Fr2K4I4BrCl (space group Cm)
functional: DD-r2SCANH
calculated band gap: 6.26 eV

K2PbSe2O8 (space group R-3m)
functional: GGA-PBEsol
remark: without LO-TO splitting
top optical phonon: 876 cm-1

YSbO4 (space group I41/amd)
functional: GGA-PBEsol
volume: 14.5 Å³/atom

Ag2SiS3 (space group Cmc21)
functional: GGA-PBEsol
static permittivity: 10.0

CsBiN (space group C2/m), (010) biaxial strain, ε = +1%
functional: r²SCAN
longest distance from Cs to its first shell of neighbours: 3.334 Å
strain normal to the (010) plane: -0.715 %

NaVCl6 (space group R-3)
functional: LDA
remark: doubtful: it relaxed to a cell whose proportions differ from the given one's by over 8%
energy of formation: -1.40 eV/atom

Zr3Nb5Pd2 (space group Amm2)
functional: r²SCAN
volume: 18.6 Å³/atom

BeAg2TiSe4 (space group I-4)
functional: CAM-B3LYP
remark: without LO-TO splitting
top optical phonon: 433 cm-1